{"formula": "BaGe2", "sg": "Pnma", "xc": "r²SCAN shifted to the HSE06 gap", "n_∞": 3.62, "ε_inf": 13.1, "589 nm refractive index": 4.59, "double refraction at long wavelengths": 0.071, "Δn(589 nm)": 0.496, "photon energy at which the direct absorption coefficient reaches 1 μm⁻¹ [eV]": 1.16}
{"formula": "monoclinic Cl4 Fr1 K1 Mn1", "sg": "P2_1/m", "xc": "r²SCAN+U+rVV10 shifted to the HSE06 gap", "n_∞": 1.66, "ε_inf": 2.77, "589 nm refractive index": 1.69, "double refraction at long wavelengths": 0.015, "Δn(589 nm)": 0.016, "Abbe's number": 44}
{"formula": "orthorhombic Cd2 O1 S1", "sg": "Cmc2_1", "xc": "r²SCAN shifted to the HSE06 gap", "n_∞": 2.42, "ε_inf": 5.88, "589 nm refractive index": 2.54, "double refraction at long wavelengths": 0.061, "Δn(589 nm)": 0.200, "photon energy at which the direct absorption coefficient reaches 1 μm⁻¹ [eV]": 1.28}
{"formula": "monoclinic Al1 Li1 O8 Se2", "sg": "C2/m", "xc": "r²SCAN shifted to the HSE06 gap", "n_∞": 1.73, "ε_inf": 2.99, "589 nm refractive index": 1.75, "double refraction at long wavelengths": 0.038, "Δn(589 nm)": 0.039, "Abbe's number": 54}
{"formula": "orthorhombic S3 Y1 Yb1", "sg": "Cmcm", "xc": "r²SCAN shifted to the HSE06 gap", "n_∞": 2.94, "ε_inf": 8.62, "589 nm refractive index": 1.78, "double refraction at long wavelengths": 0.209, "Δn(589 nm)": 1.031, "photon energy at which the direct absorption coefficient reaches 1 μm⁻¹ [eV]": 1.70}
{"formula": "CrCl3", "sg": "C2/m", "xc": "r²SCAN+U+rVV10 shifted to the HSE06 gap", "n_∞": 1.99, "ε_inf": 3.95, "589 nm refractive index": 2.05, "double refraction at long wavelengths": 0.078, "Δn(589 nm)": 0.092, "Abbe's number": 21, "experimental value": "refractive index = 2 (at 589 nm, only one index listed)"}
{"formula": "triclinic O10 Tl1 V4", "sg": "P-1", "xc": "r²SCAN+U shifted to the HSE06 gap", "n_∞": 2.35, "ε_inf": 5.52, "589 nm refractive index": 2.44, "double refraction at long wavelengths": 0.126, "Δn(589 nm)": 1.228, "photon energy at which the direct absorption coefficient reaches 1 μm⁻¹ [eV]": 1.78}
{"formula": "eldfellite-type NaV(SO4)2", "xc": "r²SCAN+U shifted to the HSE06 gap", "n_∞": 1.67, "ε_inf": 2.77, "589 nm refractive index": 1.69, "double refraction at long wavelengths": 0.049, "Δn(589 nm)": 0.060, "Abbe's number": 41}
{"formula": "C2H14Mn2N2O10P2", "sg": "P1", "xc": "r²SCAN+U+rVV10 shifted to the HSE06 gap", "n_∞": 1.61, "ε_inf": 2.60, "589 nm refractive index": 1.63, "double refraction at long wavelengths": 0.024, "Δn(589 nm)": 0.025, "Abbe's number": 70}
{"formula": "monoclinic K1 S5 Ta1", "sg": "P2_1/c", "xc": "r²SCAN shifted to the HSE06 gap", "n_∞": 2.48, "ε_inf": 6.13, "589 nm refractive index": 2.73, "double refraction at long wavelengths": 0.233, "Δn(589 nm)": 0.404, "photon energy at which the direct absorption coefficient reaches 1 μm⁻¹ [eV]": 2.50}
{"formula": "orthorhombic Ca3 Sb2", "sg": "Pnma", "xc": "r²SCAN+rVV10 shifted to the HSE06 gap", "n_∞": 3.01, "ε_inf": 9.08, "589 nm refractive index": 3.94, "double refraction at long wavelengths": 0.054, "Δn(589 nm)": 0.510, "photon energy at which the direct absorption coefficient reaches 1 μm⁻¹ [eV]": 1.72}
{"formula": "trigonal Cs2 Gd1 S4 Tm1", "sg": "P-3m1", "xc": "r²SCAN+rVV10 shifted to the HSE06 gap", "n_∞": 2.19, "ε_inf": 4.81, "589 nm refractive index": 2.30, "double refraction at long wavelengths": 0.053, "Δn(589 nm)": 0.068, "Abbe's number": 15}
{"formula": "monoclinic Br6 In2 U1", "sg": "P2_1/c", "xc": "r²SCAN+U shifted to the HSE06 gap", "n_∞": 2.00, "ε_inf": 3.99, "589 nm refractive index": 2.08, "double refraction at long wavelengths": 0.011, "Δn(589 nm)": 0.013, "photon energy at which the direct absorption coefficient reaches 1 μm⁻¹ [eV]": 2.71}
{"formula": "orthorhombic Br4 K3 Rb1", "sg": "Cmmm", "xc": "r²SCAN+rVV10 shifted to the HSE06 gap", "n_∞": 1.61, "ε_inf": 2.59, "589 nm refractive index": 1.63, "double refraction at long wavelengths": 0.000, "Δn(589 nm)": 0.000, "Abbe's number": 39}
{"formula": "TmBi2O4Cl", "sg": "P4/mmm", "xc": "r²SCAN shifted to the HSE06 gap", "n_∞": 2.21, "ε_inf": 4.90, "589 nm refractive index": 2.29, "double refraction at long wavelengths": 0.073, "Δn(589 nm)": 0.065, "photon energy at which the direct absorption coefficient reaches 1 μm⁻¹ [eV]": 2.94}
{"formula": "SrFeO3", "sg": "C2221", "xc": "r²SCAN+U shifted to the HSE06 gap", "n_∞": 3.12, "ε_inf": 9.75, "589 nm refractive index": 2.75, "double refraction at long wavelengths": 0.396, "Δn(589 nm)": 1.801, "photon energy at which the direct absorption coefficient reaches 1 μm⁻¹ [eV]": 1.04}
{"formula": "SrZnF5", "sg": "C2/c", "xc": "r²SCAN shifted to the HSE06 gap", "n_∞": 1.88, "ε_inf": 3.54, "double refraction at long wavelengths": 0.187, "Δn(589 nm)": 2.637, "photon energy at which the direct absorption coefficient reaches 1 μm⁻¹ [eV]": 1.57, "calculated blueshift of the absorption onset from the bandgap [eV]": 0.15}
{"formula": "AgGaSiS4", "sg": "I-4", "xc": "r²SCAN shifted to the HSE06 gap", "n_∞": 2.32, "ε_inf": 5.38, "589 nm refractive index": 2.42, "double refraction at long wavelengths": 0.050, "Δn(589 nm)": 0.051, "Abbe's number": 17}
{"formula": "monoclinic Cl5 K1 Li1 Sc1", "sg": "C2/c", "xc": "r²SCAN+rVV10 shifted to the HSE06 gap", "n_∞": 1.69, "ε_inf": 2.87, "589 nm refractive index": 1.72, "double refraction at long wavelengths": 0.018, "Δn(589 nm)": 0.020, "Abbe's number": 33}
{"formula": "rhombohedral Nb1 Ni5 O24 P6", "sg": "R3", "xc": "r²SCAN+U shifted to the HSE06 gap", "n_∞": 2.37, "ε_inf": 5.63, "589 nm refractive index": 1.48, "double refraction at long wavelengths": 0.309, "Δn(589 nm)": 0.031, "photon energy at which the direct absorption coefficient reaches 1 μm⁻¹ [eV]": 1.15}
{"formula": "PtVO4", "sg": "I41md", "xc": "r²SCAN shifted to the HSE06 gap", "n_∞": 2.89, "ε_inf": 8.36, "589 nm refractive index": 3.24, "double refraction at long wavelengths": 0.173, "Δn(589 nm)": 0.179, "photon energy at which the direct absorption coefficient reaches 1 μm⁻¹ [eV]": 2.48}
{"formula": "monoclinic Cl6 Cs1 Mn1 Sr1", "sg": "C2", "xc": "r²SCAN+U+rVV10 shifted to the HSE06 gap", "n_∞": 1.69, "ε_inf": 2.85, "589 nm refractive index": 1.79, "double refraction at long wavelengths": 0.132, "Δn(589 nm)": 0.214, "photon energy at which the direct absorption coefficient reaches 1 μm⁻¹ [eV]": 2.09}
{"formula": "Ca3Br5Cl", "sg": "Cmmm", "xc": "r²SCAN+rVV10 shifted to the HSE06 gap", "n_∞": 1.73, "ε_inf": 3.00, "589 nm refractive index": 1.76, "double refraction at long wavelengths": 0.030, "Δn(589 nm)": 0.032, "Abbe's number": 37}
{"formula": "monoclinic C9H13ClCuN2O3", "sg": "P2_1", "xc": "r²SCAN+rVV10 shifted to the HSE06 gap", "n_∞": 1.68, "ε_inf": 2.83, "589 nm refractive index": 1.71, "double refraction at long wavelengths": 0.215, "Δn(589 nm)": 0.232, "Abbe's number": 38}
{"formula": "Ba2ThPuS6", "sg": "P21/c", "xc": "r²SCAN+rVV10 shifted to the HSE06 gap", "n_∞": 2.39, "ε_inf": 5.72, "589 nm refractive index": 2.70, "double refraction at long wavelengths": 0.052, "Δn(589 nm)": 0.143, "photon energy at which the direct absorption coefficient reaches 1 μm⁻¹ [eV]": 2.12}
{"formula": "monoclinic C1 Co1 Li2 Na1 O7 P1", "sg": "P2_1", "xc": "r²SCAN+U shifted to the HSE06 gap", "n_∞": 1.62, "ε_inf": 2.62, "589 nm refractive index": 1.63, "double refraction at long wavelengths": 0.082, "Δn(589 nm)": 0.086, "Abbe's number": 61}
{"formula": "orthorhombic Ag2 Hg1 S4 Si1", "sg": "Pmn2_1", "xc": "r²SCAN shifted to the HSE06 gap", "n_∞": 2.50, "ε_inf": 6.24, "589 nm refractive index": 2.78, "double refraction at long wavelengths": 0.074, "Δn(589 nm)": 0.204, "photon energy at which the direct absorption coefficient reaches 1 μm⁻¹ [eV]": 2.04}
{"formula": "monoclinic Bi2 S4 Zn1", "sg": "C2/m", "xc": "r²SCAN shifted to the HSE06 gap+SOC", "n_∞": 3.31, "ε_inf": 11.0, "589 nm refractive index": 4.18, "double refraction at long wavelengths": 0.370, "Δn(589 nm)": 0.757, "photon energy at which the direct absorption coefficient reaches 1 μm⁻¹ [eV]": 1.78}
{"formula": "monoclinic Cs2 N6 O18 Th1", "sg": "P2_1/c", "xc": "r²SCAN shifted to the HSE06 gap", "n_∞": 1.64, "ε_inf": 2.70, "589 nm refractive index": 1.66, "double refraction at long wavelengths": 0.046, "Δn(589 nm)": 0.049, "Abbe's number": 42, "experimental value": "Cs2 N6 O18 Th1 (phase not stated): refractive index = 1.613 (at 589 nm, greatest principal value)"}
{"formula": "monoclinic K1 Li1 Mo1 O4", "sg": "Cc", "xc": "r²SCAN shifted to the HSE06 gap", "n_∞": 1.74, "ε_inf": 3.01, "589 nm refractive index": 1.77, "double refraction at long wavelengths": 0.005, "Δn(589 nm)": 0.005, "Abbe's number": 34}
{"formula": "monoclinic Li1 Na2 Np1 O4", "sg": "P2/m", "xc": "r²SCAN shifted to the HSE06 gap", "n_∞": 1.88, "ε_inf": 3.53, "589 nm refractive index": 1.94, "double refraction at long wavelengths": 0.278, "Δn(589 nm)": 0.381, "Abbe's number": 15}
{"formula": "trigonal Nb1 O6 Sr1 U1", "sg": "P-31c", "xc": "r²SCAN+U shifted to the HSE06 gap", "n_∞": 2.01, "ε_inf": 4.02, "589 nm refractive index": 2.06, "double refraction at long wavelengths": 0.202, "Δn(589 nm)": 0.224, "Abbe's number": 28}